Computed values

S diffusion along the Σ7 (21-30)[0001] symmetric tilt grain boundary in hcp Ru by DFT-r2SCAN (remark: this method missed its lab check) -> migration energy of the S–vacancy pair on Ru sites along [0001] 1.85 eV, migration energy of the S–vacancy pair on Ru sites along [45̄10] 2.88 eV, barrier to sulfur migration by an interstitial or interstitialcy mechanism along [0001] 1.08 eV